Calculated properties

amorphous In-Ga oxide (In:Ga = 1:5), Ga atom (bonded to 4 O; 3.59 Å from the defect) at an O vacancy holding one H (charge +1; as H on metal; the missing O was bonded to 1 In and 2 Ga; nearest metals Ga at 1.7 Å, In at 2.2 Å, Ga at 2.8 Å, Ga at 3.0 Å and Ga at 3.3 Å) / HSE06 on r2SCAN geometries (remark: such values missed their lab check; a learned potential made the glass; includes a lasting rearrangement of the glass) / NQCC C_Q for Ga-71 -10.1 MHz